Calculated properties

1. 4H-SiC(0001) with 1 ML H (one per top Si), reaction Si-H* + SiH3(NiPr2) → Si-SiH3* + HNiPr2 (ligand exchange on a hydrogen-ended surface), simulation box cross-sectional area: 0.98 nm2: r2SCAN+rVV10 (remark: on the hexagonally stacked one of this polytype's two terraces) length of the new Si-Si bond in the product 2.39 Å